Computed values

We ran r2SCAN+rVV10 on NiRuGe<sub>2</sub> [P2<sub>1</sub>] and found that its average volume per atom is 13.3 A^3/atom.
When Bi<sub>4</sub>Sb<sub>4</sub>Te<sub>11</sub>Se [Pm] is calculated with PBE+D3(BJ), the average volume per atom is 32.1 A^3/atom.
When Cu<sub>3</sub>Co [Fm-3m] is calculated with GGA-PBE, the average volume per atom is 11.8 A^3/atom.
We ran PET-OMat-S (machine-learned potential) on cubic AlP and found that its average volume per atom is 20.9 A^3/atom.